DFT results

Task: estimate the r2SCAN-L result for the Sc-Hf-Co compound Sc2Hf2Co3 (#166).
Answer: density of states N(E) averaged over approximately E_F ± 0.4 eV 0.555 states/eV per atom

Task: estimate the r2SCAN meta-GGA result for the Co_Ti defect in Ti2InN MAX phase (1/16 substitution).
Answer: density of states N(E) averaged over approximately E_F ± 0.4 eV 0.471 states/eV per atom, spin polarization near the Fermi level 2.01 %, net spin magnetic moment per cell 3.081 Bohr magnetons and largest on-site spin moment 1.832 Bohr magnetons

Task: estimate the HISS result for the Gd-Ni-Pd-In compound GdNi3PdIn (#160).
Answer: density of states N(E) averaged over approximately E_F ± 0.4 eV 0.330 states/eV per atom, spin polarization near the Fermi level 11.00 % and largest on-site spin moment 7.039 Bohr magnetons

Q: What does HSE06 hybrid DFT give for Mo substituting for V in NbVP (P31m) (1 in 9)?
A: The density of states N(E) averaged over approximately E_F ± 0.4 eV is 0.347 states/eV per atom.

Q: What does HISS give for titanium selenide (Ti3Se5) (#2)?
A: The density of states N(E) averaged over approximately E_F ± 0.4 eV is 0.380 states/eV per atom.

Task: estimate the TPSS result for the Ru-Ga-Al compound RuGa2Al6 (#157).
Answer: density of states N(E) averaged over approximately E_F ± 0.4 eV 0.287 states/eV per atom

Task: estimate the TM result for the P_N defect in barium gold nitride (Ba8AuN2) (#2) (1/6 substitution).
Answer: density of states N(E) averaged over approximately E_F ± 0.4 eV 1.005 states/eV per atom

Q: What does DFT-LDA give for the neutral Vac_Sn defect (site 1 of 2) in Ti-In-Sn compound Ti12InSn3 (#47) (32-site supercell)?
A: The density of states N(E) averaged over approximately E_F ± 0.4 eV is 1.590 states/eV per atom.

Q: What does rev-vdW-DF2 give for T2-phase Ta5B2Ge?
A: The density of states N(E) averaged over approximately E_F ± 0.4 eV is 0.347 states/eV per atom.

Task: estimate the r2SCAN meta-GGA result for the N_O defect in tetragonal spinel NiRh2O4 (1/16 substitution) (remark: doubtful: the cell isn't fully relaxed).
Answer: density of states N(E) averaged over approximately E_F ± 0.4 eV 0.247 states/eV per atom, spin polarization near the Fermi level -36.81 %, net spin magnetic moment per cell 8.995 Bohr magnetons and largest on-site spin moment 1.617 Bohr magnetons

Task: estimate the r2SCAN meta-GGA result for indium telluride (In3Te) (#62).
Answer: density of states N(E) averaged over approximately E_F ± 0.4 eV 0.344 states/eV per atom

Task: estimate the r2SCAN meta-GGA result for the neutral Vac_Si defect (site 4 of 7) in SnSi7C2 (#8) (30-site supercell) (remark: doubtful: a missing or small moment may come from starting with too little spin, or none).
Answer: density of states N(E) averaged over approximately E_F ± 0.4 eV 0.192 states/eV per atom

Task: estimate the HSE06 hybrid DFT result for the neutral N_C defect in Zr7C2N5 (#12) (42-site supercell).
Answer: density of states N(E) averaged over approximately E_F ± 0.4 eV 0.245 states/eV per atom

Q: What does r2SCAN meta-GGA give for the neutral In_Sc defect in Sc-Ru-In compound Sc2Ru3In (#65) (24-site supercell)?
A: The density of states N(E) averaged over approximately E_F ± 0.4 eV is 0.919 states/eV per atom.

Task: estimate the r2SCAN+D3(BJ) result for As substituting for S (site 2 of 3) in WVS3Se (Imm2) (1 in 12).
Answer: density of states N(E) averaged over approximately E_F ± 0.4 eV 0.235 states/eV per atom, spin polarization near the Fermi level 15.69 %, net spin magnetic moment per cell 4.408 Bohr magnetons and largest on-site spin moment 1.102 Bohr magnetons

Task: estimate the r2SCAN+SOC result for Ca substituting for Rh in WRh3 (P63/mmc) (1 in 18).
Answer: density of states N(E) averaged over approximately E_F ± 0.4 eV 0.689 states/eV per atom

Q: What does r2SCAN meta-GGA give for the neutral Vac_Si defect (next to 2 Ge, 2 Mo, 6 Ru and 4 Si) in Mo2Ru3Si3Ge2 (#10) (30-site supercell)?
A: The density of states N(E) averaged over approximately E_F ± 0.4 eV is 0.493 states/eV per atom.

Task: estimate the BEEF-vdW result for Ti4Co7Ge3Si3 (#160).
Answer: density of states N(E) averaged over approximately E_F ± 0.4 eV 0.765 states/eV per atom

Q: What does DFT-LDA give for the In_Sb defect in famatinite Cu3SbS4 (1/4 substitution)?
A: The density of states N(E) averaged over approximately E_F ± 0.4 eV is 0.406 states/eV per atom.

Q: What does HSE06 hybrid DFT give for rock-salt TiC?
A: The density of states N(E) averaged over approximately E_F ± 0.4 eV is 0.102 states/eV per atom.

Q: What does DFT (PBEsol) give for the neutral Vac_O defect (next to 2 Ru) in barium ruthenium bismuth oxide (Ba3Ru2BiO9) (#164) (30-site supercell)?
A: The density of states N(E) averaged over approximately E_F ± 0.4 eV is 0.604 states/eV per atom.

Q: What does v2-sregTM give for Pb substituting for Nb in beta-Nb2C (P-31m) (1 in 18)?
A: The density of states N(E) averaged over approximately E_F ± 0.4 eV is 0.475 states/eV per atom.

Q: What does DFT (PBEsol) give for Pt3Au (Pm-3m)?
A: The density of states N(E) averaged over approximately E_F ± 0.4 eV is 1.128 states/eV per atom.

Task: estimate the r2SCAN meta-GGA result for alpha-MoB2 (P6/mmm).
Answer: density of states N(E) averaged over approximately E_F ± 0.4 eV 0.481 states/eV per atom